A Ga atom (bonded to 4 O at 1.81 to 1.87 Å) in low-density amorphous InGaZnO₄ (5.24 g/cm³) (defect-free, quenched sample 6) was studied in r2SCAN with semicore states (remark: such values missed their lab check; a learned potential made the glass), where its ⁷¹Ga QCC (C_Q) equals -13.6 MHz.

A Ga atom (bonded to 4 O; 3.99 Å from the defect) at an O vacancy holding one H (charge -1; as H on metal; the missing O was bonded to 2 In and 1 Ga; nearest metals Ga at 1.6 Å, In at 1.9 Å, In at 2.3 Å, In at 3.2 Å and Zn at 3.3 Å) in amorphous In-Ga-Zn-O (In:Ga:Zn = 1:2:1) was studied in HSE06 on r2SCAN geometries (remark: such values missed their lab check; a learned potential made the glass; metals trap two of the electrons, and in HSE06 such forms are almost never as stable as charge +1; the sign means little, as η is near 1), where its ⁷¹Ga QCC (C_Q) equals -16.1 MHz.

A Ga atom (bonded to 4 O; 3.44 Å from the defect) at an O vacancy holding one H (charge -1; as H on metal; the missing O was bonded to 2 Ga and 2 Zn; nearest metals Ga at 1.8 Å, Zn at 2.6 Å, Zn at 2.8 Å, Zn at 3.3 Å and Zn at 3.4 Å) in amorphous gallium zinc oxide with an atomic Ga:Zn ratio of 1:2 was studied in r2SCAN (remark: such values missed their lab check; a learned potential made the glass; metals trap two of the electrons, and in HSE06 such forms are almost never as stable as charge +1; includes a lasting rearrangement of the glass), where its ⁷¹Ga QCC (C_Q) equals 28.5 MHz and its asymmetry parameter of the nuclear quadrupole interaction equals 0.69.

A Ga atom (bonded to 4 O; 3.09 Å from the defect) at interstitial H (charge -1; as a hydroxyl; nearest metals Zn at 2.3 Å, Zn at 2.6 Å, Zn at 2.6 Å, In at 2.7 Å and Ga at 3.0 Å) in amorphous In-Ga-Zn-O (In:Ga:Zn = 5:1:3) was studied in r2SCAN (remark: such values missed their lab check; a learned potential made the glass; it may ionize in a larger cell; metals trap two of the electrons, and in HSE06 such forms are almost never as stable as charge +1), where its ⁷¹Ga QCC (C_Q) equals 14.9 MHz and its asymmetry parameter of the nuclear quadrupole interaction equals 0.76.